compound; space group; system; functional; remark; ionization energy [eV]
LiTiTe₂; P3̄m1; (101̄0)-oriented surface, 10.1 Å thin film; HSE06; -; 5.36
HgSbAs; P3m1; (112̄0)-oriented surface, 4.0 Å thin film; PBEsol; -; 4.52
AgBSe₂; I4̄2d; (110)-oriented surface, 10.0 Å thin film; rev-vdW-DF2; -; 5.56
ZrS₂Br₂; -; chlorine replacing bromine (Cl_Br) in a sheet, x_Cl = 6.25%; WC; doubtful: the result may have an error that comes from the set-up or the analysis; 6.08
GaB₂P₃; Imm2; (100)-oriented surface, 5.1 Å thin film; HISS; -; 6.40
PbSnPo₂; R3̄m; (112̄0)-oriented surface, 4.6 Å thin film; HISS; -; 4.74
IrBiSe; P2₁3; (001)-oriented surface, 12.6 Å thin film; LDA; -; 4.87
VPt4S3Se7; Cm; sheet, 2 layers; r2SCAN+D3(BJ); doubtful; 5.24